formula & symmetry & functional & bulk elastic modulus [GPa] \\
\hline
ordered CuAl0.5Ga0.5SeTe & C2, #5 & PBEsol & 64 \\
Nb4Co5NiAl2 & Amm2, #38 & PBEsol & 221 \\
ZnHg2Se2Te & P1, #1 & Stillinger-Weber (force field) & 55 \\
Ag5Cu & P-3m1, #164 & EAM (force field) & 109 \\
Hf2TiSe4Te2 & Cm & rVV10 & 32 \\
PdNiSn & P-62m & MACE-MPA-0 (machine-learned potential) & 140 \\
Au2SiTe4 & I-42m, #121 & PBEsol & 37 \\
BaCuAsS4 & I-4 & PET-OMat-S (machine-learned potential) & 29 \\